First-principles data

compound, symmetry, case, method, remark, result
fluorine substituting for oxygen in amorphous indium gallium zinc oxide (In:Ga:Zn = 2:1:2), -, -, DD-PBE0, "a learned potential made the glass; not checked against measurements; some of the neutral vacancies are shallow in r2SCAN, and may ionise in a larger cell", "standard deviation over sites of the Fermi level, counted upwards from the conduction band minimum, at which the ion takes two electrons and parts into a neutral O vacancy and a distant ion (charge +1) 0.22 eV"
α-aluminium fluoride, R3̄c, C-for-F substitution, r²SCAN with HSE06 band edges, -, maximum stable charge state 5 e
HfZrO4, Pc, "Ga on Hf's site next to Ti on Hf's site, polar orthorhombic phase, Hf and Zr in alternate (001) planes, charge -1", DFT (r2SCAN), "such values missed their lab check, which had only other elements", Hf 4f binding energy shift relative to defect-free bulk in the initial-state approximation (single atom 3.9 Å from the defect centre) -0.25 eV; Zr 3d binding energy shift relative to defect-free bulk in the initial-state approximation (single atom 5.2 Å from the defect centre) -0.30 eV; Hf 4f binding energy shift relative to defect-free bulk in the initial-state approximation (single atom 5.5 Å from the defect centre) -0.34 eV
gas-phase reaction of Pt(PF₃)₃ with CH₄ giving the oxidative-addition product PtH(CH₃)(PF₃)₃, -, -, ωB97X-D3(BJ), the path may end in a higher isomer of the product, "r_C–H (broken bond, product geometry) 3.79 Å; Mayer bond order of the broken C-H bond in the product 0.12; length of the new platinum–carbon bond in the reaction product 2.16 Å; Mayer bond order between the newly bonded Pt and C atoms in the product 0.72; length of the new platinum–hydrogen bond in the reaction product 1.63 Å; Mayer bond order between the newly bonded Pt and H atoms in the product 0.74"
Si vacancy near the SiO₂ interface on both polar faces of 4H-SiC (model 3), -, "depth 3.2 Å in 4H-SiC from interface 1, Si-face (0001) 4H-SiC/SiO₂, 4-fold C-coordinated site", TASK, one site in one model; the defect moves or rebonds away from this site; a broken-symmetry spin state; the same calculation in HSE06 missed its lab check, "disproportionation energy U_eff for 2 D^q → D^(q+1) + D^(q−1), q = +1 0.71 eV; disproportionation energy U_eff for 2 D^q → D^(q+1) + D^(q−1), q = 0 -0.84 eV; disproportionation energy U_eff for 2 D^q → D^(q+1) + D^(q−1), q = -1 0.85 eV"
amorphous HfO2 with 6.7 OH per nm², -, "band of the symmetric C-H stretch of CH3 bonded to Si (3 modes per cell) at the reacting site after the step O-H* + SiMe3(NMe2) → O-SiMe3* + HNMe2, 1.2 nm² cell", DFT (PBEsol), "not checked against measurements; one small patch, and a learned potential made the glass; the product may have lower forms; rough, from few k-points", "absolute IR intensity A per cell (E ∥ surface, both directions summed) 21 km/mol"
single Pb atom on freestanding 1T-ZrS₂ monolayer with one S vacancy in the top S layer, -, saddle-point geometry for through-sheet diffusion, r²SCAN+rVV10, -, out-of-plane position relative to the sheet centre plane -2.11 Å; Bader charge of Pb 0.47 e; Hirshfeld moment on Pb 0.00 μ_B; total magnetic moment 2 μ_B; nearest-neighbor Pb–S distance 2.74 Å; nearest-neighbor Pb–Zr distance 3.18 Å
β-Si₃N₄ (0001) surface without adsorbates, -, "F atom (in F2S; bonded to S; F-S 1.57 Å) of reacted SF6 (split into F2S (on N) and 4 × F (on Si)), adsorbate coverage of 0.67 per nm²", r²SCAN ΔSCF on r²SCAN+rVV10 geometries, "not checked against measurements; the surface is metastable, as it has a lower form; other products may be lower", "F 1s binding energy minus that of F bonded to S in gaseous SF₆ -2.01 eV; initial-state component of the F 1s binding energy shift with respect to F bound to S in gaseous SF₆ 0.02 eV; F 1s BE shift due to final-state effects, referenced to F bound to S in SF₆ vapor -2.03 eV"
diamond-cubic Ge, Fd-3m, "Bi on Ge's site next to C on Ge's site, at the measured lattice, charge 0, spin 1/2, about C3v symmetry, nucleus: Ge with 4 Ge at 2.45 to 2.46 Å, 5.88 Å from the atom with the most spin, mean of 3 alike", r²SCAN on HSE06 geometries, the isotropic part lacks core polarization, ⁷³Ge Fermi contact hyperfine interaction -8.65 MHz; anisotropic ⁷³Ge hyperfine coupling constant b (A∥ = a + 2b) -0.42 MHz
clean C54 TiSi₂(001) surface, -, "B atom (bonded to 3 H, and to Si and 2 Ti of the surface) of intact adsorbed BH3, adsorbate coverage of 0.64 per nm²", RPBE ΔSCF on r²SCAN+rVV10 geometries, "its lab check passed, but had no case like this; the thin slab distorts; the surface is metastable, as it has a lower form; a bond of the surface opens", "B 1s BE (vs. E_F, one-point calibration to experiment) 188.41 eV"
an O vacancy near the interface of HfO2 on In-terminated InP(001), -, "1.2 Å into the amorphous HfO2 from interface 1, the upper cation-terminated (001) face of InP against HfO2, at a site bonded to 2 Hf + 1 In, Fermi level at the VBM of InP, against O2 molecules", hybrid DFT (HSE06), one site in one model; a nearby site is lower; a lower state of another sort isn't counted; a lower structure may be missing; not checked against measurements, formation energy of the +2 charge state 2.21 eV
"ruthenium (0001) (clean starting surface, added chlorine coverage 7.9 nm⁻²)", -, "recoil ejection of RuCl from the surface, kick along the outward normal to the group fragment of 1 Ru and 1 Cl as a whole with ligands that it shared with its neighbours, which has 9 Ru-Ru, 2 Ru-Cl and 2 Cl-Ru bonds to the surface and whose Ru lies 2.09 Å below the highest atom, 0.76 nm² cell at 0 K, one trajectory after a recoil of 10.08 eV", r²SCAN molecular dynamics, -, rise of the fragment of 1 Ru and 1 Cl (at 14.89 fs) 0.55 Å; rise of the fragment of 1 Ru and 1 Cl (at 29.95 fs) 1.06 Å; rise of the fragment of 1 Ru and 1 Cl (at 46.34 fs) 1.56 Å; rise of the fragment of 1 Ru and 1 Cl (at 64.26 fs) 2.05 Å; rise of the fragment of 1 Ru and 1 Cl (at 82.29 fs) 2.50 Å; rise of the fragment of 1 Ru and 1 Cl (at 105.19 fs) 3.03 Å
reaction Cu(hfac)2* + H* → Cu(hfac)* + Hhfac* on Al-terminated θ-CuAl2(001) precovered with 10.9 H per nm², -, "1.83 nm² cell, Hhfac: hexafluoroacetylacetone (enol), hfac: hexafluoroacetylacetonate", r²SCAN+rVV10//rev-vdW-DF2, "the same calculation in rev-vdW-DF2 missed its lab check on clean surfaces' barriers; the surface itself rearranges; the layer rearranges into a higher form than its reference, and a lower one may exist; only an estimate, as no saddle converged; the clean surface's cell may differ in width; it binds differently on the clean surface", "ΔΔE_TS (covered − clean, each vs. gas phase) 1.27 eV"
niobium arsenide (NbAs), I4₁md, "free-standing (112) nanofilm (thickness 0.68 nm), asymmetric slab of 6 atomic layers, ordered F adlayer of 3.2 atoms/nm² on the Nb-terminated top surface, T = 300 K, transport along [11̄0], projected onto atomic spheres", DFT (r2SCAN), "magnetic here, unlike the bulk, perhaps spuriously; functionals differ widely on its moments; very sensitive to the Fermi level", "G_layer/G_total (ballistic, layer 6 from the top, As) 1.7 %"
Cl-terminated Si₀.₅Ge₀.₅(100)-(2×1) with one Cl per dimer atom, -, "etch step H(g) → H (on the site's neighbour Si), with none of the surface's bonds parted (the first reaction of H• near the Si-Si back bond of (*Si)2SiCl2; once the site has reacted with 1 Cl2), near the site: one Si that starts bonded to Si at 2.33, Si at 2.35, Si at 2.35 and Ge at 2.41 Å, 1.22 nm² cell", rev-vdW-DF2//r²SCAN+rVV10, r2SCAN+rVV10 missed its lab check on barriers; another bond may react more easily; includes the strain of a crowded layer; one random arrangement of the alloy; semilocal DFT tends to lower or remove radicals' barriers; the saddle may be that of another motion, "barrier height ΔE‡ above the adsorbed pre-reaction complex 0.10 eV; transition-state energy relative to the separated reactants 0.03 eV; energy barrier for the reverse reaction 0.99 eV; overall reaction barrier, taken as the greatest climb from any state to one after it 0.10 eV"
SiO₂ film on Si₃N₄, -, N atom (bonded to 3 Si at 1.72 to 1.74 Å; 2.5 Å from the defect's centre; 3.2 Å into the amorphous Si3N4 from the interface) at an N dangling bond (backed by two Si) with Se in place of the N (charge 0; 5.6 Å into the amorphous Si3N4 from the interface) in a stack, r²SCAN ΔSCF on HSE06 geometries, atoms' shifts narrowly missed their lab check; one small model of the interface, "N 1s core-electron binding energy shift (ΔCEBE), zeroed at the interior average of the amorphous Si₃N₄ film without the defect -0.52 eV"